DFT results

We ran vdW-DF-cx on AcTe3S (P4/nmm) and found that its formation energy per atom is -1.1 eV/atom.
When the Lu-Au-Hg compound Lu2Au3Hg (P4mm) is calculated with r2SCAN, the formation energy per atom is -0.8 eV/atom.
We ran r2SCAN on the lithium platinum hydride LiPtH2 (P4/mmm) and found that its formation energy per atom is -0.4 eV/atom.
When Li2PdPtH2 (Cmmm) is calculated with r2SCAN, the formation energy per atom is -0.5 eV/atom.
We ran r²SCAN+rVV10 on the barium zinc germanide BaZnGe (P63/mmc) and found that its formation energy per atom is -0.6 eV/atom.
When the cesium iodide CsI3 (Pnma) is calculated with r²SCAN+rVV10, the formation energy per atom is -1.0 eV/atom. Experiment gives it a formation enthalpy of -361 kJ/mol (orthorhombic).
We ran r²SCAN+rVV10 on Na2Ge3O7 (Cmc21) and found that its formation energy per atom is -1.9 eV/atom.
When the Li-Mg-Pt compound LiMg2Pt (Fm-3m) is calculated with r2SCAN, the formation energy per atom is -0.7 eV/atom.
We ran r2SCAN on the silver titanium fluoride AgTiF5 (Immm) and found that its formation energy per atom is -3.0 eV/atom.
We ran r2SCAN on the zirconium cobalt germanide ZrCo2Ge2 (I4/mmm) and found that its formation energy per atom is -0.4 eV/atom.
When Rh2IrPt4Cu2 (C2/m) is calculated with r²SCAN+rVV10, the formation energy per atom is 0.0 eV/atom.
When NbAs2S2 (P-3m1) is calculated with r²SCAN+D3, the formation energy per atom is -0.7 eV/atom.
We ran r2SCAN on Bi2Ti2SnAs2O12 (R3) and found that its formation energy per atom is -2.0 eV/atom.
When Na2(NO3)(OH) (P1) is calculated with r²SCAN+rVV10, the formation energy per atom is -1.2 eV/atom.
When the actinium bismuth iodide AcBiI (Cmcm) is calculated with vdW-DF3-opt2, the formation energy per atom is -1.2 eV/atom.
We ran r²SCAN+rVV10 on Ba2Se2S (I41md) and found that its formation energy per atom is -1.9 eV/atom.
When ordered Ba0.5Ca0.5Si2 (P-3m1) is calculated with r2SCAN, the formation energy per atom is -0.4 eV/atom.
When the technetium zinc silicide Tc2ZnSi2 (I4/mmm) is calculated with PBEsol, the formation energy per atom is -0.4 eV/atom.
When KMgHF2 (P4mm) is calculated with r²SCAN+rVV10, the formation energy per atom is -2.5 eV/atom.
When the hafnium lead sulfide Hf2PbS (P-6m2) is calculated with r2SCAN, the formation energy per atom is -0.8 eV/atom.
When Cd(SCN)2 (C2/m) is calculated with r2SCAN, the formation energy per atom is 0.1 eV/atom. In the lab, Cd(SCN)2 (phase not stated) shows a formation enthalpy of 12.43 kcal/mol (298 K).
When the rubidium zinc telluride Rb2Zn3Te4 (C222) is calculated with r²SCAN+rVV10, the formation energy per atom is -0.8 eV/atom.
We ran r2SCAN on the yttrium scandium arsenide YScAs2 (R-3m) and found that its formation energy per atom is -1.7 eV/atom.
We ran r²SCAN+rVV10 on the bismuth tin telluride BiSnTe (P-3m1) and found that its formation energy per atom is -0.1 eV/atom.
We ran r2SCAN on CuInHfO4 (R3m) and found that its formation energy per atom is -2.1 eV/atom.
When the thallium copper selenide TlCuSe (Pnma) is calculated with r²SCAN+rVV10, the formation energy per atom is -0.3 eV/atom. Experiment gives TlCuSe (P4/nmm) a formation enthalpy of -81.37 kJ/mol (298 K, EMF).
When the La-Au-Al compound LaAuAl3 (I4mm) is calculated with r2SCAN, the formation energy per atom is -0.7 eV/atom.
We ran r²SCAN+rVV10 on Ta2O4ICl (Amm2) and found that its formation energy per atom is -2.5 eV/atom.
When the niobium aluminum boride Nb2AlB2 (Cmmm) is calculated with r2SCAN, the formation energy per atom is -0.6 eV/atom.
When the magnesium sulfide MgS2 (Ibam) is calculated with r²SCAN+D3, the formation energy per atom is -1.0 eV/atom.
When NaNbBr4Cl4 (P1) (spin-paired calculation) is calculated with optB86b-vdW, the formation energy per atom is -1.1 eV/atom.
We ran r²SCAN+U on the lithium manganese fluoride Li2MnF4 (I4/mmm) and found that its formation energy per atom is -3.0 eV/atom.